{"compound": "the reaction SiH(CH3)2* → SiHCH3* + CH3* on Mo(110)", "method": "optB88-vdW//rev-vdW-DF2", "remark": "not checked against measurements", "reaction energy (each species adsorbed separately) [eV]": -0.54}
{"compound": "the reaction RuF5* + Si* → RuF4* + SiF* on Ru(0001)", "method": "rev-vdW-DF2", "remark": "this method puts whole depositions too far uphill", "reaction energy (each species adsorbed separately) [eV]": -1.61}